Calculated properties

According to PET-OMat-S (machine-learned potential), Mn₄CoFe (P2₁/m, No. 11) (remark: doubtful: it relaxed to a cell whose proportions differ from the given one's by over 8%) has an energy of formation of 0.01 eV/atom.

At the HSE06 level, BiPbRb (P6₃mc, No. 186) shows an energy of formation of -0.30 eV/atom.

According to HSE06, AgTiHf (P4/mmm, No. 123) (remark: doubtful: it includes the strain energy of another functional's geometry) has an energy of formation of -0.05 eV/atom.

According to MACE-MPA-0 (machine-learned potential), Ni₂Mn (Pnma, No. 62) has an energy of formation of -0.08 eV/atom.